First-principles data

## Ru (0001), bare, inhibitor layer of methanethiol (bound by MeSH → CH3S* + ½ H2), 1.57 nm² supercell
r2SCAN+rVV10 results
remark: this method missed its lab check on layers' densities and losses
saturation coverage (until sites run out or further molecules gain over 1.8 eV less than the first): 6.3 molecules per nm²

## Cu (111), bare, inhibitor layer of methanethiol (bound by MeSH → CH3S* + ½ H2), 1.48 nm² supercell
rev-vdW-DF2//r2SCAN+rVV10 results
remark: r2SCAN+rVV10 missed its lab check on layers' densities and losses
saturation coverage (until sites run out or further molecules gain over 0.9 eV less than the first): 6.1 molecules per nm²

## NH2/NH-terminated amorphous Si3N4 (4.3 NH2/nm², 4.3 NH/nm²), inhibitor layer of iodoethane (bound by EtI + H* → C2H5* + HI), 1.16 nm² supercell
optB88-vdW//r2SCAN+rVV10 results
remark: r2SCAN+rVV10 missed its lab check on layers' densities and losses; one patch of a glass that a learned potential made; the full layer is unfavourable at 200 °C and 100 Pa; the slab has a lower form; this layer may not form
saturation coverage (until sites run out or further molecules gain over 0.5 eV less than the first): 5.2 molecules per nm²

## amorphous SiO2 with 4.1 OH/nm², inhibitor layer of 1-hexene (bound by BuCHCH2 + H* → C6H13*), 1.45 nm² supercell
HSE06-D3(BJ)//r2SCAN+rVV10 results
remark: r2SCAN+rVV10 missed its lab check on layers' densities and losses; one patch of a glass that a learned potential made; the slab has a lower form; this layer may not form
saturation coverage (until sites run out or further molecules gain over 0.6 eV less than the first): 3.4 molecules per nm²

## 2×1-reconstructed Si(100) with both atoms of each dimer terminated by one Cl apiece, inhibitor layer of butanethiol (bound by BuSH + Cl* → C4H9S* + HCl), 1.18 nm² supercell
optB88-vdW//r2SCAN+rVV10 results
remark: r2SCAN+rVV10 missed its lab check on layers' densities and losses; the full layer is unfavourable at 200 °C and 100 Pa; this layer may not form
saturation coverage (until sites run out or further molecules gain over 0.5 eV less than the first): 6.8 molecules per nm²

## amorphous WO3 with 4.1 × 10¹⁴ OH/cm² (model of W native oxide), inhibitor layer of aniline (bound by aniline + OH* → C6H6N* + H2O), 1.46 nm² supercell
r2SCAN+rVV10 results
remark: this method missed its lab check on layers' densities and losses; one patch of a glass that a learned potential made; this layer may not form
saturation coverage (until sites run out or further molecules gain over 0.5 eV less than the first): 2.7 molecules per nm²

## amorphous HfO2 with 6.7 OH/nm², inhibitor layer of 3-hexyne (bound by hexyne + H* → C6H11*), 1.19 nm² supercell
r2SCAN+rVV10 results
remark: this method missed its lab check on layers' densities and losses; one patch of a glass that a learned potential made; this layer may not form
saturation coverage (until sites run out or further molecules gain over 0.5 eV less than the first): 2.5 molecules per nm²

## bare Mo(110), inhibitor layer of chlorotrimethylsilane (bound by SiMe3Cl → SiC3H9* + Cl*), 1.54 nm² cell
optB88-vdW//r2SCAN+rVV10 results
remark: r2SCAN+rVV10 missed its lab check on layers' densities and losses; its electronic state is in doubt
saturation coverage (until sites run out or further molecules gain over 0.7 eV less than the first): 2.0 molecules per nm²

## amorphous MoO3 with 4.1 OH/nm² (model of the native oxide on Mo), inhibitor layer of (dimethylamino)trimethylsilane (bound by SiMe3(NMe2) + H* → SiC3H9* + C2H7N), 1.46 nm² supercell
HSE06-D3(BJ)//r2SCAN+rVV10 results
remark: r2SCAN+rVV10 missed its lab check on layers' densities and losses; one patch of a glass that a learned potential made
saturation coverage (until sites run out or further molecules gain over 0.6 eV less than the first): 2.7 molecules per nm²

## pristine (100) surface of TiN, inhibitor layer of pyrrole (bound by pyrrole → C4H4N* + ½ H2), 1.78 nm² supercell
r2SCAN+rVV10 results
remark: this method missed its lab check on layers' densities and losses
saturation coverage (until sites run out or further molecules gain over 0.7 eV less than the first): 3.9 molecules per nm²

## W (110), bare, inhibitor layer of imidazole (bound by imidazole → C3H3N2* + ½ H2), 1.48 nm² supercell
r2SCAN+rVV10 results
remark: this method missed its lab check on layers' densities and losses
saturation coverage (until sites run out or further molecules gain over 2.0 eV less than the first): 6.1 molecules per nm²

## amorphous Al2O3 with 7.2 OH/nm², inhibitor layer of FC6H4NH2 (bound by FC6H4NH2 + OH* → C6H5NF* + H2O), 1.11 nm² supercell
optB88-vdW//r2SCAN+rVV10 results
remark: r2SCAN+rVV10 missed its lab check on layers' densities and losses; one patch of a glass that a learned potential made; the full layer is unfavourable at 200 °C and 100 Pa; the slab has a lower form
saturation coverage (until sites run out or further molecules gain over 0.5 eV less than the first): 3.6 molecules per nm²